Computed values

[DFT-PBE] Bi₂RuFeO₆ (R3), +0.8% strain applied along the [0001] axis: magnetic moment per atom = 0.49 μ_B/atom